Calculated properties

Task: estimate the r2SCAN+rVV10 result for one CO2 molecule in borosilicate glass with four B to 15 Si (modelled as Si30B8O72) (at one cell's bottleneck, in a ring of 6 Si, 2 B and 8 O atoms, centred 1.98 Å from the nearest atom of the undisturbed glass, closest contact C to O 2.32 Å, at the transition state) (remark: the glass is a bond-switching model).
Answer: highest harmonic frequency of the guest (host atoms fixed) 2410 cm^-1, 2nd highest harmonic frequency of the guest (host atoms fixed) 1350 cm^-1, 3rd highest harmonic eigenfrequency of the guest with the glass immobilised 640 cm^-1, 4th largest harmonic wavenumber of the guest species with the host immobilized 590 cm^-1, 5th largest harmonic wavenumber of the guest species with the host immobilized 260 cm^-1 and 6th largest harmonic wavenumber of the guest species with the host immobilized 230 cm^-1

Q: What does r2SCAN+rVV10 give for one Xe atom in ordinary-density a-SiO₂ constructed with a bond-switching algorithm (at one cell's bottleneck, in a ring of 7 Si and 7 O atoms, centred 2.25 Å from the nearest atom of the undisturbed glass, closest contact Xe to O 2.77 Å, at the transition state) (remark: the glass is a bond-switching model)?
A: The highest harmonic frequency of the guest (host atoms fixed) is 160 cm^-1 and the 2nd highest harmonic frequency of the guest (host atoms fixed) is 130 cm^-1.

Q: What does r2SCAN+rVV10 give for one H2O molecule in a-GeS₂ (at one cell's bottleneck, centred 1.6 Å from the nearest atom of the undisturbed glass, closest contact H to S 2.27 Å, at the transition state) (remark: a learned potential made the glass; a lower path may be missing)?
A: The 7th largest harmonic wavenumber of the guest species with the host immobilized is 210 cm^-1 and the 8th largest harmonic wavenumber of the guest species with the host immobilized is 130 cm^-1.